Simulation summary

When an iridium-on-copper substitution (Ir_Cu) in CuAl₂ (copper dialuminide) in I4/mcm (element-rich limits at μi = μi(pure element) or where a vacancy formation energy reaches zero, other compounds neglected) is calculated with PBEsol on r²SCAN geometries (remark: not checked against measurements), the Ir impurity formation energy in the Cu-rich limit, referenced to bulk Ir is -1.45 eV and the Ir impurity formation energy in the Al-rich limit, referenced to bulk Ir is -1.98 eV.

When an In atom (bonded to 6 O at 2.11 to 2.47 Å) in a-In–Ga–Zn–O with cation ratio In:Ga:Zn = 3:1:1 (defect-free, melt-quenched sample 3) is calculated with LAK on r²SCAN geometries (remark: such values missed their lab check, which had only other elements; a learned potential made the glass), the QCC C_Q for In-115 is 320 MHz.

We ran r²SCAN-D4//ωB97X-D3(BJ) on dissociative electron attachment to gas-phase C₅F₁₀O yielding CF₃C(O)C(CF₃)₂⁻ + F (parent molecule: perfluoro(3-methyl-2-butanone)) (remark: not checked against measurements) and found that its thermodynamic threshold (T = 0 K) is 0.25 eV.

We ran RPBE + transition-state theory with a kT/h prefactor on silicon dangling bond with two Si neighbors and one O neighbor, near the interface between Si(001) and HfO₂ (0.6 Å into the Si from interface 2, the lower (001) face of Si against HfO2, total charge 0, reaction: Si-H + H′2 → Si-H′ + HH′) (remark: one path at one site in one model; the reactants have a lower arrangement; the same calculation in HSE06 missed its lab check) and found that its log10 of the zero-point-energy-corrected forward reaction frequency in Hz (s⁻¹) at 125 °C is -7.0 and its log10 of the zero-point-energy-corrected forward reaction frequency in Hz (s⁻¹) at 400 °C is 1.4.

We ran r²SCAN-D4//rev-vdW-DF2 on solid-state W(C₆H₆)(CO)₃ (molecular crystal, space group P21/m, Z = 2 in the primitive cell) (remark: the same calculation in rev-vdW-DF2 missed its lab check on differences between like compounds) and found that its electronic sublimation energy (no vibrational corrections) is 111.0 kJ/mol, its enthalpy of sublimation at 298 K is 103.9 kJ/mol and its D4 London dispersion contribution to the sublimation energy (no vibrations) is 49.0 kJ/mol.

We ran DFT (r2SCAN) on a magnesium–carbon defect pair (Mg_Hf–C_O) in monoclinic hafnia in P2₁/c (charge 0, at a 3-fold site of O, C1 symmetry, local vibrational mode: the only one, mainly a stretch of O-C) (remark: its lab check passed, but had no case like this) and found that its harmonic frequency ω is 1227 1/cm, its harmonic vibrational wavenumber after ¹²C → ¹³C isotopic substitution of the defect's C is 1198 1/cm and its harmonic vibrational frequency with ¹⁸O substituted for ¹⁶O at an O site 1.33 Å from the defect C atom is 1201 1/cm.

When the gas-phase dissociation InMe(dmp)⁺ → In(dmp)⁺ + CH3 (dmp: 3-dimethylaminopropyl) is calculated with ωB97M-V//ωB97X-D3(BJ) (remark: not checked against measurements), the ΔE_diss(0 K) is 2.75 eV.

We ran binary-encounter-Bethe (BEB) theory on Hartree-Fock orbitals with an ωB97M-V threshold on gaseous GaH2Me (name: dihydrido(methyl)gallium) (remark: not checked against measurements) and found that its peak total electron-impact ionisation cross-section is 6.93 Å² and its incident electron energy at maximum ionization cross section is 71 eV.

When the reaction SiH(NMe2)3 → SiH(NMe2)2* + NMe2* (SiH(NMe2)3 = tris(dimethylamino)silane) on clean (110) surface of tungsten (A = 1.13 nm², P = 10 Pa) is calculated with transition-state theory on rev-vdW-DF2//r²SCAN+rVV10 (remark: this method missed its lab check on sticking probabilities; with estimated vibrations), the lg(r_net / s⁻¹) per site, competing pathways excluded, T = 150 °C is 4.3, the lg(r_net / s⁻¹) per site, competing pathways excluded, T = 250 °C is 4.3, the lg(r_net / s⁻¹) per site, competing pathways excluded, T = 350 °C is 4.2 and the lg(r_net / s⁻¹) per site, competing pathways excluded, T = 450 °C is 3.5.

When the aqueous cleavage of the Si-N bond of Si(NH2)3-NH2 (a cluster model of silicon nitride) by acetic acid (3 further explicit waters, etchant at 1 mol/L, associative path) is calculated with LC-ωPBE-D3(BJ)/SMD//B3LYP-D4 (remark: this method missed its lab check), the complexation free energy at 25 °C (reactant complex minus separated reactants) is 0.3 kJ/mol, the G_rel of the 1st TS (forming Si–O bond, 25 °C, zero at separated reactants) is 20.4 kJ/mol, the Gibbs energy of the addition intermediate at 25 °C measured from the isolated reactants is -15.9 kJ/mol, the G(TS2) − G(separated reactants) for the Si–N bond-breaking step at 25 °C is 6.9 kJ/mol and the G(product complex) − G(separated reactants) at 25 °C is -62.6 kJ/mol.

When SrTiO₃ (perovskite) ((111) film clamped to the lattice of BaSnO3, space group Cc, pseudocubic axes a ≤ b ≤ c) is calculated with DFT (LDA) (remark: not checked against measurements; omits the quantum motion that keeps real SrTiO3 non-polar), the polar displacement parallel to a averaged over titanium sites is 0.167 Å, the average Ti polar off-centering along b is 0.125 Å and the c component of the average Ti polar displacement is 0.124 Å.

We ran ωB97M-V//PBE0-D3(BJ) on the gas-phase reaction VF4 → VF3 + F (remark: unsure, as CCSD(T) disagrees) and found that its bond dissociation energy at 298 K (as an enthalpy) is 438.8 kJ/mol, its G(products) − G(reactants) at 298 K and 1 bar is 397 kJ/mol, its G(products) − G(reactants) at 500 K and 1 bar is 368 kJ/mol and its G(products) − G(reactants) at 700 K and 1 bar is 339 kJ/mol.

When an O vacancy near the interface of amorphous Al2O3 on β-Ga2O3(-201) (1.0 Å into the amorphous Al2O3 from interface 2, at a site bonded to 3 Al) is calculated with TASK (remark: one site in one model; shallow levels aren't counted; a lower structure may be missing), the stable charge with the Fermi level at the VBM of β-Ga2O3 is 2 e and the stable charge with the Fermi level at the CBM of β-Ga2O3 is 0.00 e.

When P42/nmc-phase Hf₀.₅Zr₀.₅O₂ with 12.5% Gd and 6.25% Ti cation substitution, compensated by vacancies on 3.12% of the O sites (zero pressure, one Hf₁₃Zr₁₃Gd₄Ti₂O₆₂ SQS) is calculated with hybrid DFT (HSE06) (remark: the same calculation in r2SCAN+rVV10 missed its lab check; the tetragonal cell is distorted, and is tetragonal only on average), the direction-averaged clamped-strain static permittivity is 29.9, the smallest principal value of εr^S (static) is 21.3, the intermediate principal static dielectric constant at constant strain is 32.2 and the largest eigenvalue of the static dielectric tensor at fixed strain is 36.1.

We ran LAK on interstitial H in a stack of amorphous Al2O3 between TiN(001) electrodes with 5.2 more O per nm² (8.4 Å from the electrode's outer plane at interface 1, in the amorphous Al2O3, 8.6×10¹³ per cm²) (remark: one site in one model; a lone defect's would differ; only one void was searched; not checked against measurements) and found that its formation energy at the metal gate Fermi level, chemical potential from H₂ molecules is -0.08 eV.

We ran r²SCAN with half a core hole on an O atom (neighbours Zn at 1.92 Å (which has 4 O), Zn at 2.01 Å (5 O), In at 2.06 Å (4 O), Zn at 2.07 Å (5 O)) in amorphous In-Ga-Zn oxide (In:Ga:Zn = 2:1:2) (defect-free, quenched sample 1, 1 eV broadening, energy scale calibrated to ZnO's measured peak) (remark: such values missed their lab check; a learned potential made the glass) and found that its rising-edge energy at 0.25 Mb in the O K-edge absorption spectrum is 531.68 eV, its O K-edge XAS centroid (528–548 eV) is 538.89 eV, its O K-edge XAS peak position (1st of 3 peaks) is 537.3 eV, its O K-edge XAS peak position (peak 2 of 3) is 543.8 eV and its position of the 3rd of 3 oxygen K-edge X-ray absorption peaks is 546.4 eV.